At the DFT-HSE06 level, orthorhombic LiCdInO<sub>3</sub> in Imm2 shows a calculated band gap of 2.26 eV.
According to r2SCAN+rVV10, rhombohedral TlScTe<sub>2</sub> in R-3m (remark: without LO-TO splitting) has a highest zone-center phonon of 237 cm-1.
According to r2SCAN+rVV10, monoclinic IrTeCl in C2/m has a calculated least direct gap of 1.10 eV.
At the DFT-r2SCAN level, tetragonal LiBaSn<sub>3</sub> in I4mm shows a volume of 28.8 Å³/atom.